{"compound": "peroxo species hosting self-trapped holes (charge state +2) in reduced-density a-InGaZnO4 (4.75 g/cm³)", "system": "on atoms within a few Å of an O site at the top of the valence band, originally bonded to Zn at 1.85 Å, Zn at 1.91 Å, In at 2.08 Å", "method": "HISS", "remark": "a learned potential made the glass; not checked against measurements, and a related check on crystals missed; a single hole may be bound too weakly; one site in one model; includes a lasting rearrangement of the glass", "effective electron–electron correlation energy U [eV]": -0.21}